Computed values

| crystal | space group | case | functional | remark | result |
|---|---|---|---|---|---|
| Si(100)-2×1 surface with one NH₂ and one H per dimer and all NH₂ groups aligned on one side of the row | - | reaction N-H* + Ti(NMe2)4 → N-Ti(NMe2)3* + HNMe2 (first ligand exchange), 1.18 nm² cell | r²SCAN+rVV10 | its k-points omit Γ, so the gap may be too wide | position of the reacted slab's lowest empty electronic state relative to E_vac after release of any product gas -2.54 eV |
| initially bare GaAs(110), after adsorbing 8.9 O per nm² | - | 1.35 nm² cell | r²SCAN+rVV10 | a rebuilt layer, which a real surface needn't reach | mean Bader charge (added O bonded to 1 As and 1 Ga, with at least one of those over 0.6 Å above it) -1.26 e; mean O-Ga bond length (added O bonded to 1 As and 1 Ga, with at least one of those over 0.6 Å above it) 1.827 Å; mean O-As bond length (added O bonded to 1 As and 1 Ga, with at least one of those over 0.6 Å above it) 1.737 Å |
| the reaction Me-amd* → CH3NC(CH3)NCH2* + H* on Co(0001) | - | Me-amd: N,N'-dimethylacetamidinate | r²SCAN+rVV10//rev-vdW-DF2 | not checked against measurements | reaction energy with each species adsorbed separately 0.13 eV |
| Ru | P6₃/mmc | Co impurity on the (0001) surface, unreconstructed, with the A step (close-packed, with a square microfacet), on the vicinal (01-19) surface with terraces 10.5 Å wide on average, between A and B steps in turn, one Co per 8.1 Å of step, with Co in place of a top-layer Ru atom in the terrace's middle | GGA-PBEsol | - | Co magnetic moment 1.2 Bohr magnetons |